Calculated properties

NaCl-type CaSe, F at the Se position (F_Se), at the chemical potential limit most favorable to the defect; r²SCAN+rVV10 with HSE06 band edges; formation energy with Fermi level at valence band top (charge +1) -1.38 eV; formation energy with Fermi level at valence band top (charge 0) 1.33 eV